Computed values

| crystal | method | result |
|---|---|---|
| a Σ9(114) grain boundary in Cu, second form | HSE06 (our DFT code, on a learned potential's structure, coarse mesh) | grain boundary energy (GBE) 0.652 J/m^2 |
| a (10-12) grain boundary in Ru | LDA (VASP, on a learned potential's structure, mesh ang: 32) | grain boundary energy (GBE) 1.10 J/m^2 |
| Σ = 3 (112) boundary in elemental molybdenum | r²SCAN | grain boundary energy (GBE) 0.68 J/m^2; GB expansion eGB 0.0680 Å; GB resistance-area product (RA) 0.586 fΩ m² |